First-principles data

## ordered TiTa0.5Nb0.5C2 (Cm, No. 8)
WC results
density of states within about 0.4 eV of the Fermi energy: 0.305 states/eV per atom

## ordered Ta0.5Nb0.5S1.5Se0.5 (P3m1, No. 156), scandium substitutional on tantalum (Sc(Ta)), sublattice concentration 1/4
DFT-LDA results
density of states within about 0.4 eV of the Fermi energy: 0.603 states/eV per atom

## Pt4GeSi (C2/m)
PW91 results
density of states within about 0.4 eV of the Fermi energy: 0.279 states/eV per atom

## L10 FeNi (P4/mmm, No. 123)
GGA-PBEsol results
density of states within about 0.4 eV of the Fermi energy: 0.806 states/eV per atom
spin polarization around the Fermi energy: -23.83 %
shear modulus (VRH average): 103.5 GPa
Hill-averaged Young's modulus: 266.2 GPa
maximum local spin moment: 2.531 μ_B
ν_VRH: 0.286
measured: Fe0.5Ni0.5 (alloy, Fm-3m): ordered moment 2.54 μB (single crystal, for Fe, 300 K, disordered, neutron scattering)

## NbSiC2 (P63mc, No. 186), neutral missing silicon atom (v(Si)), 32-atom supercell
r²SCAN results
density of states within about 0.4 eV of the Fermi energy: 0.356 states/eV per atom

## Hf2CN (R-3m, No. 166), zirconium substitutional on hafnium (Zr(Hf)), sublattice concentration 1/14
r²SCAN results
density of states within about 0.4 eV of the Fermi energy: 0.206 states/eV per atom

## CuHg3S4 (Pmm2, No. 25)
r²SCAN results
density of states within about 0.4 eV of the Fermi energy: 0.371 states/eV per atom

## 3R-Nb2CS2, tantalum substitutional on niobium (Ta(Nb)), with 12.5% tantalum
PBE+D3(BJ) results
density of states within about 0.4 eV of the Fermi energy: 0.285 states/eV per atom

## BaSr (Pm-3m), Eu substituting for Ba, 1 in 16
GGA-PBE results
density of states within about 0.4 eV of the Fermi energy: 1.619 states/eV per atom
spin polarization around the Fermi energy: 7.64 %
cell spin magnetic moment: 7.525 μ_B
maximum local spin moment: 7.131 μ_B

## Ti4Nb2C3N3 (Pm, No. 6), tungsten substitutional on titanium (W(Ti)) (site 4 of 4), with 12.5% tungsten
GGA-PBEsol results
density of states within about 0.4 eV of the Fermi energy: 0.345 states/eV per atom

## TaNb2N3 (P-6m2, No. 187), neutral oxygen interstitial (O(i)), biaxially strained by +1.5% in the (0001) plane, cell of 24 atoms
r²SCAN results
density of states within about 0.4 eV of the Fermi energy: 0.058 states/eV per atom

## NiCo2S4 (I41/amd, No. 141), neutral cobalt self-interstitial (Co(i)), 28-atom supercell
GGA-PBEsol results
density of states within about 0.4 eV of the Fermi energy: 0.462 states/eV per atom